{"compound": "pristine iridium (111) substrate", "system": "surface Ir atom (bonded to 9 Ir, and to Cl of the adsorbate; level with the adsorbate-free surface's top heavy atom; one of 3 alike) beside reacted SiMe3Cl (split into C3H9Si (on Ir) and Cl (on Ir)), coverage 0.98 per nm²", "method": "PBEsol ΔSCF on r2SCAN+rVV10 geometries", "remark": "its lab check passed, but had no case like this; other products may be lower", "core-level Ir 4f7/2 binding energy (from the Fermi level, calibrated to one measured line) [eV]": 60.46, "core-level Ir 4f7/2 binding-energy shift (relative to the substrate's own line) [eV]": -0.34}